First-principles data

Task: estimate the HSE06 result for ordered MgSn0.5Si0.5O3 [R3, No. 146] (remark: doubtful: it includes the strain energy of another functional's geometry).
Answer: energy of mixing from MgSiO3 and MgSnO3 in the R-3 structure 37.19 meV/atom